| crystal | symmetry | system | functional | remark | result |
|---|---|---|---|---|---|
| V_S near the a-HfO2/1L-WS2 interface | - | depth 1.5 Å in the WS2 monolayer from interface 2, 3 W neighbours | HSE06+D3(BJ) | one site in one model; this method missed its lab check | effective U for charge state -1 0.64 eV |
| alpha-quartz silicon dioxide | P3221, No. 154 | C-on-Si substitution complexed with a Ga-on-Si substitution, charge 0, spin 1/2, about C1 symmetry, nucleus: Si with 4 O at 1.60 to 1.66 Å, 1.66 Å from the atom with the most spin | r²SCAN on HSE06 geometries | the isotropic part lacks core polarization | ²⁹Si isotropic hyperfine coupling constant 42.0 MHz; ²⁹Si anisotropic hyperfine parameter b (with A∥ = a + 2b) -0.78 MHz |